[RPBE//rev-vdW-DF2] H loss from adsorbed N2H4 to give NH2NH* and H* on Rh(111) after preadsorption of 1.3 C5H5 per nm², slab area 1.57 × 10⁻¹⁴ cm² per cell (remark: the clean surface's cell may differ in width): energy of the transition state less that on the clean surface, both relative to the gas = 0.18 eV
[LAK on r2SCAN geometries] amorphous 1:3:6 indium-gallium-zinc oxide, In atom (neighbours O at 2.08, 2.10 and 2.14 Å; nearest metal Zn at 2.96 Å; 3.41 Å from the defect) with the most spin in its sphere at an O vacancy holding one H (charge 0; as H on metal; the missing O was bonded to 4 Zn; nearest metals Zn at 1.8 Å, Zn at 2.2 Å, Zn at 2.8 Å, Zn at 2.9 Å and In at 3.4 Å) (remark: not checked against measurements; a learned potential made the glass; it may ionize in a larger cell; the isotropic part lacks core polarization; this form is never the stable one in HSE06): isotropic ¹¹⁵In hyperfine coupling = 6799 MHz, principal ¹¹⁵In hyperfine value (smallest in size) = 6727 MHz, principal ¹¹⁵In hyperfine value (middle in size) = 6732 MHz, principal ¹¹⁵In hyperfine value (largest in size) = 6939 MHz
[HSE06] diamond cubic Si (Fd-3m), Ga on Si's site next to Se on Si's site, charge 0, spin 1/2, about C3v symmetry, nucleus: Si with 4 Si at 2.35 to 2.36 Å, 3.72 Å from the atom with the most spin, mean of 6 alike (remark: probably depends on the cell's size; the isotropic part lacks core polarization): principal ²⁹Si hyperfine value (smallest in size) = -14.5 MHz, principal ²⁹Si hyperfine value (middle in size) = -15.5 MHz, principal ²⁹Si hyperfine value (largest in size) = -17.4 MHz
[r2SCAN+rVV10] TiSi2O6 in the amorphous state, one Ne atom, solute at rest in its lowest-energy site in one amorphous cell, centred 2.91 Å from the nearest atom of the solute-free host, minimum solute–host separation r(Ne–O) = 3.11 Å (remark: a learned potential made the glass; bonds of the glass change; counted from a lower form of the glass): harmonic wavenumber of the guest with the glass held still (highest mode) = 70 cm-1, harmonic wavenumber of the guest with the glass held still (2nd highest mode) = 50 cm-1, harmonic wavenumber of the guest with the glass held still (3rd highest mode) = 50 cm-1
[LAK on r2SCAN geometries] amorphous In-Ga-Zn oxide (In:Ga:Zn = 3:2:1), O atom (bonded to 1 In and 2 Ga; 2.49 Å from the defect) at an O vacancy holding two H (charge 0; as two H on metals; the missing O was bonded to 1 In, 1 Ga and 1 Zn; nearest metals Ga at 1.8 Å, Zn at 1.9 Å, In at 2.2 Å, Ga at 3.2 Å and Ga at 3.5 Å) (remark: such values missed their lab check; a learned potential made the glass): quadrupole coupling C_Q of ¹⁷O = 5.56 MHz
[r2SCAN on r2SCAN+rVV10 geometries] hydroxylated β-Ga2O3(010), with 5.8 terminal OH and 5.8 bridging OH per nm², surface O atom (bonded to 2 Ga, and to Ga of the adsorbate; 1.7 Å below the adsorbate-free surface's top heavy atom; one of 2 alike) beside the adsorbed product of the step O-H* + O-GaMe2* → (O)2GaMe* + CH4 (earlier: GaMe3 binds at O-H and loses Me as CH4), coverage 0.73 per nm² (remark: the product may have lower forms): Bader charge of O (ground state) = -1.28 e, Bader charge of O (with the core hole, counting its charge) = -0.78 e
[PW6B95-D3(BJ)//ωB97X-D3(BJ)] the gas-phase protolysis AlH(CH3)(NH2) + NH3 → AlH(NH2)2 + CH4 (remark: the same calculation in ωB97M-V missed its lab check on activation energies): activation enthalpy at 298 K (from separated reactants, singlet path) = 37.8 kJ/mol
[optB88-vdW//rev-vdW-DF2] the reaction SiH3CH3* → CH3* + SiH3* on Ru/Si-terminated CsCl-type RuSi(110) precovered with 3.1 PF3 per nm², 0.97 nm² cell (remark: the same calculation in rev-vdW-DF2 missed its lab check on clean surfaces' barriers; it may split as it lands; the surface itself rearranges): activation barrier from the adsorbed reactant = 1.18 eV
[r2SCAN+rVV10] amorphous Si3N4 with 4.3 NH2 and 4.3 NH per nm², band of the antisymmetric deformation of CH3 bonded to N (12 modes per cell) at the reacting site after the step N-H* + Hf(NMe2)4 → N-Hf(NMe2)3* + HNMe2, 1.2 nm² cell (remark: such values missed their lab check in r2SCAN+rVV10; one small patch, and a learned potential made the glass; the product may have lower forms): harmonic wavenumber (intensity-weighted mean) = 1472 cm-1, harmonic wavenumber with D in place of H = 1063 cm-1
[r2SCAN+rVV10//rev-vdW-DF2] reaction Cu(P(CH3)3)(acac)* → Cu(CH3C(O)CHC(CH2)O)(P(CH3)3)* + H* on Al-terminated θ-CuAl2(001) precovered with 21.9 Cu per nm², 1.83 nm² cell, acac: acetylacetonate (remark: the same calculation in rev-vdW-DF2 missed its lab check on clean surfaces' barriers; the surface itself rearranges; a bond is so stretched that an adsorbate may be little more than its pieces; the layer rearranges into a lower form than its reference; an adsorbed state may be short-lived; it may split as it lands; counts from the reactant's rearranged layer; the top may be too high, as its layer is in a higher form than the reactant's; the layer is metastable): activation barrier from the adsorbed reactant = 1.07 eV
[LAK on r2SCAN geometries] amorphous In-Zn oxide (In:Zn = 2:1), H atom (of a hydroxyl; nearest O at 0.995 and 1.68 Å; its O has In at 2.28 Å (which has 6 O), In at 2.36 Å (6 O), In at 2.53 Å (4 O)) at interstitial H (charge -1; as a hydroxyl; nearest metals In at 2.4 Å, In at 2.7 Å, In at 2.7 Å, In at 2.8 Å and Zn at 2.8 Å) (remark: such values missed their lab check, which had only other elements; a learned potential made the glass; the structure isn't a minimum in HSE06; it may ionize in a larger cell; metals trap two of the electrons, and in HSE06 such forms are almost never as stable as charge +1): quadrupole coupling C_Q of ²H = 0.202 MHz, field-gradient asymmetry η = 0.08
[B3LYP-D4/C-PCM with no outer waters] [AsO3(C2H3O2)]²⁻ anion in water, tetrahedral, singlet, ligand bound by 1 carboxyl O; ligand, in any protonation state: acetate: highest harmonic wavenumber = 3173 cm-1
[ωB97X-D3(BJ)] gas-phase metathesis reaction between Sc(N(CH3)2)3 and SiH2Cl2 yielding Sc(N(CH3)2)2Cl plus SiH2ClN(CH3)2: reaction entropy at 298 K and 1 bar = 10.8 J/(mol K), zero-point contribution to the reaction enthalpy = 5.1 kJ/mol
[r2SCAN+rVV10 + spin-orbit coupling] Lu-for-W substitution in a freestanding 2H-phase WS2 monolayer (remark: such values missed their lab check): transition level above valence band (+1/0) = -0.20 eV, transition level below conduction band (+1/0) = 1.91 eV, transition level relative to the vacuum level (+1/0) = -5.92 eV, transition level above valence band (0/-1) = 0.63 eV, transition level below conduction band (0/-1) = 1.08 eV, transition level relative to the vacuum level (0/-1) = -5.09 eV
[DD-PBE0 on HSE06 geometries] sapphire (aluminium oxide), pair made of a zirconium-for-aluminum substitution and hydrogen in an interstitial position (Zr_Al–H_i), charge -1, spin 1/2, about C1 symmetry, nucleus: Zr with 1 H at 1.77 Å and 6 O at 2.07 to 2.22 Å, part of the defect and with the most spin (remark: hardly checked against measurements for such a metal; much of the isotropic part may be the PAW potential's error; the isotropic part is numerically unsure by about 3 MHz; the orbital term is left out, and may be large; the isotropic part lacks core polarization): isotropic ⁹¹Zr hyperfine coupling a = 161 MHz
[B3LYP-D4/C-PCM] second transition state in the aqueous cleavage of the Si-Si bond of SiHF2-SiH3 (a cluster model of silicon) by HF with H3O⁺, 3 further explicit waters, etchant at 1 mol/L, its parts already together, associative path; at this point: Si-Si breaks and H transfer: Si-Si distance (bond to the leaving group) = 2.973 Å, magnitude of the imaginary frequency = 175 cm-1
[HSE06] wurtzite GaN (P63mc), Be on Ga's site next to Zn on Ga's site, net spin 1 μB at charge +1 and 0 μB at charge 0 (remark: one charge is never the lowest (negative U); from an extrapolated curve; such barriers missed their lab check, and real ones can be far lower): Marcus capture barrier (electron capture at charge +1) = 0.53 eV, classical capture barrier from the configuration-coordinate curves (hole capture at charge 0) = 0.05 eV, Marcus capture barrier (hole capture at charge 0) = 0.05 eV
[LDA + Kubo-Greenwood on PBEsol geometries] Mo3Al (Pm-3n), randomly located oxygen interstitial defects (O_i), 3.1 defects per 100 lattice sites, static lattice, directionally averaged (remark: not checked against measurements): residual resistivity = 68.8 μΩ cm, residual resistivity per defect concentration = 22 μΩ cm per % of sites
[PBEsol on r2SCAN geometries] substitutional hafnium on an tantalum site in a-Ta50Si20N30, mean across local environments, one per site (remark: not checked against measurements; a learned potential made the glass): substitution energy (against bulk Hf and bulk Ta) = -0.71 eV
[r2SCAN on HSE06 geometries] monoclinic ZrO2 (P21/c), Ge on Zr's site next to Ta on Zr's site, charge 0, spin 1/2, about C1 symmetry, nucleus: Ge with 3 O at 1.84 to 1.86 Å, part of the defect and with the most spin (remark: this charge is never the stable one; the isotropic part lacks core polarization): isotropic ⁷³Ge hyperfine coupling a = -1023 MHz, axial ⁷³Ge hyperfine coupling b (A∥ = a + 2b) = -15.3 MHz
[rev-vdW-DF2] SiO2(101) (α-cristobalite, 4.9 single silanols/nm²), band of the O-H stretch of hydrogen-bonded OH bonded to Si (the 3rd highest in wavenumber of 3 such; one mode per cell) at the reacting site after the step O-SiMe3* + Sn(NMe2)4 → O-Sn(NMe2)3* + SiMe3(NMe2) (earlier: SiMe3(NMe2) binds at O-H and loses NMe2 as HNMe2), computational cell 1.6 nm² in area (remark: such values missed their lab check in r2SCAN+rVV10; the product may have lower forms): harmonic wavenumber = 2731 cm-1
[optB88-vdW//rev-vdW-DF2] splitting of an acac ligand from adsorbed Mo(acac)3, giving adsorbed Mo(acac)2 and co-adsorbed acac, on the molybdenum (110) surface precovered with 8.0 CO per square nanometre, 1.75 nm² cell, acac: acetylacetonate (remark: the same calculation in rev-vdW-DF2 missed its lab check on clean surfaces' barriers; a lower path may have been missed; any barrier to entering the layer is left out): energy of the transition state relative to the gas-phase reactant = -2.84 eV
[r2SCAN] amorphous 1:1:2 indium-gallium-zinc oxide, O atom (bonded to 2 In, 1 Ga and 2 Zn; 3.29 Å from the defect) at an O vacancy with one H 3.1 Å away (charge -1; as H on metal; the missing O was bonded to 2 Ga and 1 Zn; the metals nearest to the vacant site are In at 1.8 Å, Zn at 2.1 Å, Ga at 2.7 Å, In at 3.0 Å and Ga at 3.1 Å) (remark: such values missed their lab check; a learned potential made the glass; it may ionize in a larger cell; metals trap two of the electrons, and in HSE06 such forms are almost never as stable as charge +1): quadrupole coupling C_Q of ¹⁷O = -1.42 MHz, field-gradient asymmetry η = 0.88
[PBEsol] a single W adatom on Al(111) with Mn in a quarter of its top layer (remark: not checked against measurements; the adatom is metastable, as it's lower once it enters or rearranges the surface; the adatom is partly embedded, or the surface buckles under it; the added element's arrangement is assumed): barrier for exchange with a surface atom = 0.208 eV